* Ti2TaMoNb2C6 (C2, No. 5): PET-OMat-S (machine-learned potential) (remark: doubtful: the cell and its end members may not have kept one structure) excess enthalpy over a mechanical mixture of Imm2 TiTaNbC3 and Imm2 TiMoNbC3 -4.536 meV atom⁻¹